Calculations on a nitrogen monovacancy complexed with a magnesium-for-aluminum substitution in w-AlN (charge +1, spin 1/2, about Cs symmetry, nucleus: Al with 4 N at 1.84 to 1.90 Å, 3.16 Å from the atom with the most spin) with HSE06 (remark: the isotropic part lacks core polarization) yield a ²⁷Al isotropic hyperfine coupling constant of 6.05 MHz and a ²⁷Al dipolar hyperfine coupling b (A∥ = a_iso + 2b) of 0.36 MHz. Calculations on cleavage on the (110) plane of CdS [F-43m] (cut between atomic planes 2.08 Å apart, with Cd and S outermost on both sides) with r2SCAN (remark: on a k-mesh that may miss the band edges) yield a calculated Eg with the two halves rigidly pulled apart by 1.05 Å of 1.37 eV, a calculated Eg with the two halves rigidly pulled apart by 1.4 Å of 1.35 eV, a calculated Eg with the two halves rigidly pulled apart by 1.9 Å of 1.34 eV, a calculated Eg with the two halves rigidly pulled apart by 2.6 Å of 1.37 eV and a calculated Eg with the two halves rigidly pulled apart by 3.6 Å of 1.42 eV. With LAK on r²SCAN geometries, we obtain for a Zn atom (bonded to 4 O; 2.85 Å from the defect) at interstitial H (charge +1; as a hydroxyl; nearest metals Zn at 2.3 Å, Zn at 2.4 Å, Zn at 2.8 Å, Zn at 2.8 Å and Zn at 2.8 Å) in amorphous oxide of In and Zn in the atomic ratio 1:5 (remark: such values missed their lab check; a learned potential made the glass) a ⁶⁷Zn NQCC (C_Q) of -16.3 MHz. Calculations on the recoil ejection of OH from the surface of hydroxylated monoclinic HfO2(-111), with 2.3 terminal OH, 2.3 bridging OH and 2.3 H2O per nm² (one run with OH recoiling as a unit at an initial 8.088 eV along the outward normal, bound to the surface by 1 O–Hf bond, its O starting 0.56 Å below the uppermost atom, 1.31 nm² supercell at 0 K) with r²SCAN molecular dynamics (remark: the fragment may still share charge with the slab where its flight was stopped) yield a potential energy gained by the system at time 50.29 fs of 4.92 eV, a potential energy gained by the system at time 59.24 fs of 5.17 eV, a potential energy gained by the system at time 70.11 fs of 5.39 eV and a potential energy gained by the system at time 81.09 fs of 5.55 eV. With PBEsol on rescaled r²SCAN geometries, we obtain for cleavage fracture on (111) planes in AlP [F-43m, cubic] (cut with steps, periodic cell with sides 7.74 and 7.74 Å and included angle 60°) (remark: not checked against measurements; may depend on the slab's thickness) a relaxed cleavage energy (sum over both faces, most stable structure found in r2SCAN) of 2.24 J/m2. With r²SCAN-D4//ωB97X-D3(BJ), we obtain for the gas-phase dissociative ionization e⁻ + ScCl2(NMe2) → ScCl2⁺ + NMe2 + 2 e⁻ (remark: not checked against measurements) a thermochemical reaction threshold ΔE(0 K) of 10.76 eV. Calculations on a vanadium-for-niobium substitution in NbC [Fm-3m, cubic] with RPBE on r²SCAN geometries (remark: not checked against measurements; the ideal crystal is unstable in this method) yield a V impurity formation energy, referenced to bulk V and bulk Nb of 0.59 eV. Calculations on the reaction CH2N* → CH2* + N* on Si/Ti-terminated Ti5Si3(0001) with harmonic transition-state theory on RPBE//rev-vdW-DF2 (remark: the program warned about an electronic state) yield a base-10 logarithm of the forward reaction rate constant in s⁻¹ at 200 °C of 1.4, a base-10 logarithm of the forward reaction rate constant in s⁻¹ at 300 °C of 3.5 and a base-10 logarithm of the forward reaction rate constant in s⁻¹ at 400 °C of 4.9.